Simulation summary

A boron-for-silicon substitution (BSi) in TaSi$_2$ [P6$_2$22, No. 180] was studied in RPBE (remark: not checked against measurements), where its defect formation energy relative to the lowest-energy B site at the Si-rich limit where a native defect becomes spontaneous equals 1.16 eV.